First-principles data

## monoclinic TiBO3 (titanium(III) borate) (C2/c, monoclinic)
r2SCAN+U results
hydrostatic pressure coefficient of the energy gap: -7.4 meV/GPa
calculated slope of Eg versus the natural logarithm of volume: 1.36 eV
calculated slope of the minimum direct gap vs. ln(V/V0): 0.99 eV
d ln M/d ln V: 0.15
modulus of hydrostatic compression: 183 GPa

## orthorhombic C5H9NO2 (P2_12_12_1, orthorhombic)
r2SCAN+rVV10 results
hydrostatic pressure coefficient of the energy gap: 13.5 meV/GPa
calculated slope of Eg versus the natural logarithm of volume: -0.26 eV
calculated slope of the minimum direct gap vs. ln(V/V0): -0.77 eV
modulus of hydrostatic compression: 19.2 GPa

## tetragonal CaRb2H4 (I4/mmm, tetragonal)
DFT (r2SCAN) results
hydrostatic pressure coefficient of the energy gap: 3.5 meV/GPa
calculated slope of Eg versus the natural logarithm of volume: -0.07 eV
calculated slope of the minimum direct gap vs. ln(V/V0): 0.08 eV
modulus of hydrostatic compression: 18.9 GPa

## monoclinic LiNaHSiB3O8 (P2_1/c, monoclinic)
DFT (r2SCAN) results
hydrostatic pressure coefficient of the energy gap: 100 meV/GPa
calculated slope of Eg versus the natural logarithm of volume: -5.70 eV
calculated slope of the minimum direct gap vs. ln(V/V0): -5.70 eV
modulus of hydrostatic compression: 56.9 GPa

## Ce2H2IBr3 (P3m1)
r2SCAN+rVV10 results
hydrostatic pressure coefficient of the energy gap: -9.3 meV/GPa
calculated slope of Eg versus the natural logarithm of volume: 0.20 eV
calculated slope of the minimum direct gap vs. ln(V/V0): 0.20 eV
d ln M/d ln V: 0.03
modulus of hydrostatic compression: 21.8 GPa

## monoclinic Na2B2Se7 (C2/c, monoclinic)
DFT (r2SCAN) results
hydrostatic pressure coefficient of the energy gap: -3.4 meV/GPa
calculated slope of Eg versus the natural logarithm of volume: 0.07 eV
calculated slope of the minimum direct gap vs. ln(V/V0): 0.81 eV
modulus of hydrostatic compression: 20.0 GPa

## rhombohedral Cr4MgCu2S8 (R-3m, rhombohedral)
DFT (r2SCAN) results
hydrostatic pressure coefficient of the energy gap: 19.0 meV/GPa
calculated slope of Eg versus the natural logarithm of volume: -1.84 eV
d ln M/d ln V: 0.45
modulus of hydrostatic compression: 96.6 GPa

## tetragonal scheelite bismuth vanadium tetraoxide (I4_1/a, tetragonal)
DFT (r2SCAN) results
hydrostatic pressure coefficient of the energy gap: -25.6 meV/GPa
calculated slope of Eg versus the natural logarithm of volume: 3.57 eV
calculated slope of the minimum direct gap vs. ln(V/V0): 2.98 eV
modulus of hydrostatic compression: 139 GPa
lab value: BiVO4 (C2/c): bulk modulus 150 GPa

## triclinic CoNa3O3 (P-1, triclinic)
r2SCAN+U results
hydrostatic pressure coefficient of the energy gap: -6.2 meV/GPa
calculated slope of Eg versus the natural logarithm of volume: 0.35 eV
calculated slope of the minimum direct gap vs. ln(V/V0): 0.30 eV
d ln M/d ln V: 0.02
modulus of hydrostatic compression: 56.4 GPa

## tetragonal Ca(PF6)2 (calcium hexafluorophosphate) (P-4m2, tetragonal)
r2SCAN+rVV10 results
hydrostatic pressure coefficient of the energy gap: 49.7 meV/GPa
calculated slope of Eg versus the natural logarithm of volume: -0.99 eV
calculated slope of the minimum direct gap vs. ln(V/V0): -0.94 eV
modulus of hydrostatic compression: 19.9 GPa

## monoclinic CaSiO3 (monocalcium silicate) (P2_1/m, monoclinic)
DFT (r2SCAN) results
hydrostatic pressure coefficient of the energy gap: 56.0 meV/GPa
calculated slope of Eg versus the natural logarithm of volume: -5.32 eV
calculated slope of the minimum direct gap vs. ln(V/V0): -5.70 eV
modulus of hydrostatic compression: 94.9 GPa
lab value: CaSiO3 (cubic perovskite, Pm-3m): bulk modulus 236 GPa (300 K, isothermal, third-order Birch-Murnaghan fit, P-V equation of state)

## orthorhombic AlBiO3 (Pcca, orthorhombic)
DFT (r2SCAN) results
hydrostatic pressure coefficient of the energy gap: -1.0 meV/GPa
calculated slope of Eg versus the natural logarithm of volume: 0.10 eV
calculated slope of the minimum direct gap vs. ln(V/V0): -0.46 eV
modulus of hydrostatic compression: 94.0 GPa

## orthorhombic Au2RbP (Cmcm, orthorhombic)
r2SCAN+rVV10 results
hydrostatic pressure coefficient of the energy gap: -42.2 meV/GPa
calculated slope of Eg versus the natural logarithm of volume: 1.06 eV
calculated slope of the minimum direct gap vs. ln(V/V0): 0.61 eV
modulus of hydrostatic compression: 25.1 GPa

## InF2 (C2/m)
DFT (r2SCAN) results
hydrostatic pressure coefficient of the energy gap: 17.2 meV/GPa
calculated slope of Eg versus the natural logarithm of volume: -0.68 eV
calculated slope of the minimum direct gap vs. ln(V/V0): -2.52 eV
modulus of hydrostatic compression: 39.6 GPa

## C22H16N2O14 (P-1)
r2SCAN+rVV10 results
hydrostatic pressure coefficient of the energy gap: 2.1 meV/GPa
calculated slope of Eg versus the natural logarithm of volume: -0.03 eV
calculated slope of the minimum direct gap vs. ln(V/V0): -0.14 eV
modulus of hydrostatic compression: 16.8 GPa

## NaV2O4 (C2/c)
r2SCAN+U results
hydrostatic pressure coefficient of the energy gap: 4.2 meV/GPa
calculated slope of Eg versus the natural logarithm of volume: -0.27 eV
calculated slope of the minimum direct gap vs. ln(V/V0): -0.37 eV
d ln M/d ln V: 0.12
modulus of hydrostatic compression: 65.1 GPa